Simulation summary

According to optB88-vdW, RbCdYBr3Cl3 (P1) (remark: doubtful: it relaxed to a cell whose proportions differ from the given one's by over 8%) has a formation energy of -2.01 eV per atom.